First-principles data

type-I clathrate Ba₄Ga₃Si₂₀ | r2SCAN (remark: metallic, and in good metals electrons carry most of the heat) | bulk modulus divided by modulus of rigidity 1.42 | longitudinal sound velocity v_L 6.32 km s⁻¹ | sound velocity v_T (shear mode) 3.81 km s⁻¹ | mean acoustic wave velocity 4.21 km s⁻¹ | Debye temperature (Θ_D) 454 K | minimum lattice thermal conductivity κ_min 1.0 W/mK
monoclinic CaPtZn₁₁ [C2/m] | r2SCAN (remark: metallic, and in good metals electrons carry most of the heat) | bulk modulus divided by modulus of rigidity 2.53 | longitudinal sound velocity v_L 4.23 km s⁻¹ | sound velocity v_T (shear mode) 2.15 km s⁻¹ | mean acoustic wave velocity 2.41 km s⁻¹ | Debye temperature (Θ_D) 288 K | minimum lattice thermal conductivity κ_min 0.76 W/mK
tetragonal Ag₂CdGeTe₄ [I4̄] | r2SCAN+rVV10 | bulk modulus divided by modulus of rigidity 3.38 | longitudinal sound velocity v_L 3.28 km s⁻¹ | sound velocity v_T (shear mode) 1.51 km s⁻¹ | mean acoustic wave velocity 1.70 km s⁻¹ | Debye temperature (Θ_D) 160 K | minimum lattice thermal conductivity κ_min 0.35 W/mK
MoSb [P4/nmm] | r2SCAN+rVV10 (remark: metallic, and in good metals electrons carry most of the heat) | bulk modulus divided by modulus of rigidity 1.77 | longitudinal sound velocity v_L 3.73 km s⁻¹ | sound velocity v_T (shear mode) 2.12 km s⁻¹ | mean acoustic wave velocity 2.35 km s⁻¹ | Debye temperature (Θ_D) 254 K | minimum lattice thermal conductivity κ_min 0.58 W/mK
Ca2AlVO5 [Cm] | r2SCAN+U | bulk modulus divided by modulus of rigidity 1.91 | longitudinal sound velocity v_L 8.16 km s⁻¹ | sound velocity v_T (shear mode) 4.53 km s⁻¹ | mean acoustic wave velocity 5.05 km s⁻¹ | Debye temperature (Θ_D) 657 K | minimum lattice thermal conductivity κ_min 1.8 W/mK
monoclinic Au₆AlGe₂ [C2/m] | r2SCAN (remark: metallic, and in good metals electrons carry most of the heat) | bulk modulus divided by modulus of rigidity 6.11 | longitudinal sound velocity v_L 2.92 km s⁻¹ | sound velocity v_T (shear mode) 1.07 km s⁻¹ | mean acoustic wave velocity 1.22 km s⁻¹ | Debye temperature (Θ_D) 138 K | minimum lattice thermal conductivity κ_min 0.41 W/mK
orthorhombic TaRu₂P [Pnma] | r2SCAN (remark: metallic, and in good metals electrons carry most of the heat) | bulk modulus divided by modulus of rigidity 1.88 | longitudinal sound velocity v_L 6.21 km s⁻¹ | sound velocity v_T (shear mode) 3.47 km s⁻¹ | mean acoustic wave velocity 3.86 km s⁻¹ | Debye temperature (Θ_D) 476 K | minimum lattice thermal conductivity κ_min 1.3 W/mK
tetragonal CrHfNbO₆ [P4₂nm] | r2SCAN+U | bulk modulus divided by modulus of rigidity 2.09 | longitudinal sound velocity v_L 7.37 km s⁻¹ | sound velocity v_T (shear mode) 3.99 km s⁻¹ | mean acoustic wave velocity 4.45 km s⁻¹ | Debye temperature (Θ_D) 588 K | minimum lattice thermal conductivity κ_min 1.7 W/mK
cubic BaYMg₄ [F4̄3m] | r2SCAN (remark: metallic, and in good metals electrons carry most of the heat) | bulk modulus divided by modulus of rigidity 1.55 | longitudinal sound velocity v_L 4.42 km s⁻¹ | sound velocity v_T (shear mode) 2.60 km s⁻¹ | mean acoustic wave velocity 2.89 km s⁻¹ | Debye temperature (Θ_D) 278 K | minimum lattice thermal conductivity κ_min 0.56 W/mK
LaPt2GaSi [P4/nmm] | r2SCAN (remark: metallic, and in good metals electrons carry most of the heat) | bulk modulus divided by modulus of rigidity 3.49 | longitudinal sound velocity v_L 4.21 km s⁻¹ | sound velocity v_T (shear mode) 1.92 km s⁻¹ | mean acoustic wave velocity 2.16 km s⁻¹ | Debye temperature (Θ_D) 242 K | minimum lattice thermal conductivity κ_min 0.63 W/mK
triclinic TiV₁₅O₂₄ [P1] | r2SCAN+U | bulk modulus divided by modulus of rigidity 2.36 | longitudinal sound velocity v_L 8.36 km s⁻¹ | sound velocity v_T (shear mode) 4.35 km s⁻¹ | mean acoustic wave velocity 4.87 km s⁻¹ | Debye temperature (Θ_D) 669 K | minimum lattice thermal conductivity κ_min 2.0 W/mK
lenaite (AgFeS₂) | r2SCAN | bulk modulus divided by modulus of rigidity 4.10 | longitudinal sound velocity v_L 4.39 km s⁻¹ | sound velocity v_T (shear mode) 1.89 km s⁻¹ | mean acoustic wave velocity 2.13 km s⁻¹ | Debye temperature (Θ_D) 231 K | minimum lattice thermal conductivity κ_min 0.60 W/mK
Ti10Sb6P [P-31m] | r2SCAN (remark: metallic, and in good metals electrons carry most of the heat) | bulk modulus divided by modulus of rigidity 1.83 | longitudinal sound velocity v_L 5.70 km s⁻¹ | sound velocity v_T (shear mode) 3.20 km s⁻¹ | mean acoustic wave velocity 3.57 km s⁻¹ | Debye temperature (Θ_D) 404 K | minimum lattice thermal conductivity κ_min 0.98 W/mK
tetragonal La₂Pd₄ZnSi₃ [P4̄m2] | r2SCAN (remark: metallic, and in good metals electrons carry most of the heat) | bulk modulus divided by modulus of rigidity 3.47 | longitudinal sound velocity v_L 4.73 km s⁻¹ | sound velocity v_T (shear mode) 2.16 km s⁻¹ | mean acoustic wave velocity 2.43 km s⁻¹ | Debye temperature (Θ_D) 274 K | minimum lattice thermal conductivity κ_min 0.72 W/mK
trigonal La₂AgAuSn₂ [P3m1] | r2SCAN (remark: metallic, and in good metals electrons carry most of the heat) | bulk modulus divided by modulus of rigidity 1.92 | longitudinal sound velocity v_L 3.73 km s⁻¹ | sound velocity v_T (shear mode) 2.07 km s⁻¹ | mean acoustic wave velocity 2.31 km s⁻¹ | Debye temperature (Θ_D) 230 K | minimum lattice thermal conductivity κ_min 0.49 W/mK
monoclinic Sc₄SnAsSe₂ [P2/m] | r2SCAN (remark: metallic, and in good metals electrons carry most of the heat) | bulk modulus divided by modulus of rigidity 1.58 | longitudinal sound velocity v_L 5.34 km s⁻¹ | sound velocity v_T (shear mode) 3.13 km s⁻¹ | mean acoustic wave velocity 3.47 km s⁻¹ | Debye temperature (Θ_D) 369 K | minimum lattice thermal conductivity κ_min 0.83 W/mK
orthorhombic TaIrCu [Imm2] | r2SCAN (remark: metallic, and in good metals electrons carry most of the heat) | bulk modulus divided by modulus of rigidity 2.64 | longitudinal sound velocity v_L 4.80 km s⁻¹ | sound velocity v_T (shear mode) 2.41 km s⁻¹ | mean acoustic wave velocity 2.70 km s⁻¹ | Debye temperature (Θ_D) 330 K | minimum lattice thermal conductivity κ_min 0.90 W/mK
CuC2S2O6F6 [P-1] | r2SCAN+rVV10 | bulk modulus divided by modulus of rigidity 1.69 | longitudinal sound velocity v_L 3.59 km s⁻¹ | sound velocity v_T (shear mode) 2.07 km s⁻¹ | mean acoustic wave velocity 2.29 km s⁻¹ | Debye temperature (Θ_D) 297 K | minimum lattice thermal conductivity κ_min 0.81 W/mK
orthorhombic BaSr₂Ga₂ [Cmc2₁] | r2SCAN+rVV10 (remark: metallic, and in good metals electrons carry most of the heat) | bulk modulus divided by modulus of rigidity 2.06 | longitudinal sound velocity v_L 2.82 km s⁻¹ | sound velocity v_T (shear mode) 1.53 km s⁻¹ | mean acoustic wave velocity 1.71 km s⁻¹ | Debye temperature (Θ_D) 151 K | minimum lattice thermal conductivity κ_min 0.29 W/mK
orthorhombic KTbMo₂O₈ [Pbcn] | r2SCAN | bulk modulus divided by modulus of rigidity 1.90 | longitudinal sound velocity v_L 3.61 km s⁻¹ | sound velocity v_T (shear mode) 2.01 km s⁻¹ | mean acoustic wave velocity 2.23 km s⁻¹ | Debye temperature (Θ_D) 266 K | minimum lattice thermal conductivity κ_min 0.68 W/mK
tetragonal MnCuZn₆ [P4/mmm] | r2SCAN (remark: metallic, and in good metals electrons carry most of the heat) | bulk modulus divided by modulus of rigidity 2.72 | longitudinal sound velocity v_L 4.48 km s⁻¹ | sound velocity v_T (shear mode) 2.23 km s⁻¹ | mean acoustic wave velocity 2.50 km s⁻¹ | Debye temperature (Θ_D) 313 K | minimum lattice thermal conductivity κ_min 0.88 W/mK
rock-salt AgBr [Fm3̄m] | r2SCAN | bulk modulus divided by modulus of rigidity 4.50 | longitudinal sound velocity v_L 3.03 km s⁻¹ | sound velocity v_T (shear mode) 1.25 km s⁻¹ | mean acoustic wave velocity 1.42 km s⁻¹ | Debye temperature (Θ_D) 146 K | minimum lattice thermal conductivity κ_min 0.37 W/mK [experiment: longitudinal speed of sound = 2.9 km/s, Debye temperature = 137 K (NaCl type, from elastic constants)]
rhombohedral Bi₂TeS₂ [R3̄m] | r2SCAN+rVV10 | bulk modulus divided by modulus of rigidity 1.78 | longitudinal sound velocity v_L 2.92 km s⁻¹ | sound velocity v_T (shear mode) 1.66 km s⁻¹ | mean acoustic wave velocity 1.84 km s⁻¹ | Debye temperature (Θ_D) 179 K | minimum lattice thermal conductivity κ_min 0.37 W/mK
orthorhombic Ca(NH₃)₂(BH₄)₂ [Pbcn] | r2SCAN+rVV10 | bulk modulus divided by modulus of rigidity 2.00 | longitudinal sound velocity v_L 5.55 km s⁻¹ | sound velocity v_T (shear mode) 3.04 km s⁻¹ | mean acoustic wave velocity 3.39 km s⁻¹ | Debye temperature (Θ_D) 501 K | minimum lattice thermal conductivity κ_min 1.6 W/mK
cubic MgZrPtCu [F4̄3m] | r2SCAN (remark: metallic, and in good metals electrons carry most of the heat) | bulk modulus divided by modulus of rigidity 3.04 | longitudinal sound velocity v_L 4.59 km s⁻¹ | sound velocity v_T (shear mode) 2.19 km s⁻¹ | mean acoustic wave velocity 2.47 km s⁻¹ | Debye temperature (Θ_D) 287 K | minimum lattice thermal conductivity κ_min 0.76 W/mK
Cu2Au3Zn2 [C2/m] | r2SCAN (remark: metallic, and in good metals electrons carry most of the heat) | bulk modulus divided by modulus of rigidity 4.07 | longitudinal sound velocity v_L 3.66 km s⁻¹ | sound velocity v_T (shear mode) 1.57 km s⁻¹ | mean acoustic wave velocity 1.78 km s⁻¹ | Debye temperature (Θ_D) 214 K | minimum lattice thermal conductivity κ_min 0.62 W/mK
Pd8AuSe2 [Cm] | r2SCAN (remark: metallic, and in good metals electrons carry most of the heat) | bulk modulus divided by modulus of rigidity 5.83 | longitudinal sound velocity v_L 4.00 km s⁻¹ | sound velocity v_T (shear mode) 1.50 km s⁻¹ | mean acoustic wave velocity 1.70 km s⁻¹ | Debye temperature (Θ_D) 200 K | minimum lattice thermal conductivity κ_min 0.61 W/mK
orthorhombic Cu₂Au₃ [Immm] | r2SCAN (remark: metallic, and in good metals electrons carry most of the heat) | bulk modulus divided by modulus of rigidity 5.21 | longitudinal sound velocity v_L 3.51 km s⁻¹ | sound velocity v_T (shear mode) 1.37 km s⁻¹ | mean acoustic wave velocity 1.55 km s⁻¹ | Debye temperature (Θ_D) 187 K | minimum lattice thermal conductivity κ_min 0.57 W/mK
tetragonal Cr₃FePd₁₂ [P4/mmm] | r2SCAN (remark: metallic, and in good metals electrons carry most of the heat) | bulk modulus divided by modulus of rigidity 2.81 | longitudinal sound velocity v_L 4.89 km s⁻¹ | sound velocity v_T (shear mode) 2.41 km s⁻¹ | mean acoustic wave velocity 2.70 km s⁻¹ | Debye temperature (Θ_D) 329 K | minimum lattice thermal conductivity κ_min 0.90 W/mK
Sr2AuScO6 [Fm-3m] | r2SCAN | bulk modulus divided by modulus of rigidity 1.76 | longitudinal sound velocity v_L 6.50 km s⁻¹ | sound velocity v_T (shear mode) 3.69 km s⁻¹ | mean acoustic wave velocity 4.11 km s⁻¹ | Debye temperature (Θ_D) 521 K | minimum lattice thermal conductivity κ_min 1.4 W/mK
monoclinic YMg₁₄Ti [Pm] | r2SCAN (remark: metallic, and in good metals electrons carry most of the heat) | bulk modulus divided by modulus of rigidity 2.06 | longitudinal sound velocity v_L 5.58 km s⁻¹ | sound velocity v_T (shear mode) 3.03 km s⁻¹ | mean acoustic wave velocity 3.38 km s⁻¹ | Debye temperature (Θ_D) 354 K | minimum lattice thermal conductivity κ_min 0.80 W/mK
monoclinic Cu₅(NH₃)₄(CN)₆ [P2₁/c] | r2SCAN+rVV10 | bulk modulus divided by modulus of rigidity 4.26 | longitudinal sound velocity v_L 4.03 km s⁻¹ | sound velocity v_T (shear mode) 1.70 km s⁻¹ | mean acoustic wave velocity 1.93 km s⁻¹ | Debye temperature (Θ_D) 263 K | minimum lattice thermal conductivity κ_min 0.87 W/mK